compound & case & theory & remark & barrier to permeation (highest point of the easiest path through the glass, relative to the free gas) [eV] & barrier to diffusion (highest point of the easiest path through the glass, relative to the lowest site) [eV] & zero-point correction to the barrier to permeation [eV] \\
\hline
normal-density amorphous SiO2 generated by bond switching & one NH3 molecule, single-cell bottleneck in a ring containing 7 silicon and 7 oxygen atoms, center-to-nearest-atom distance 2.23 Å in the pristine glass, closest approach 1.87 Å between H and O & r²SCAN+rVV10 & not checked against measurements; the glass is a bond-switching model; a lower path may be missing & 0.36 & 0.98 & 0.13 \\